Computed values

trigonal SnMoN (#147) by r2SCAN+rVV10 → formation energy -0.3 eV/atom
trigonal YNiTiS₅ (#143) by r2SCAN+rVV10 → formation energy -1.4 eV/atom
monoclinic Ba₂Sr₂BeO₅ (#12) by r²SCAN → formation energy -2.9 eV/atom
trigonal Cr₂Se₃ (#163) by r²SCAN → formation energy -0.8 eV/atom; vs measured: Cr2Se3 (γ): formation enthalpy -246.7 kJ/mol (298.15 K, from Gibbs energy at 453 K and calorimetric entropies, electrochemical cell)